First-principles data

| formula | symmetry | case | method | d(Ir–Ir) of the most stretched bond at a compressive strain of 10% [Å] |
|---|---|---|---|---|
| cubic Ir | Fm-3m | compression ∥ [110], all other σij = 0 | r2SCAN | 2.719 |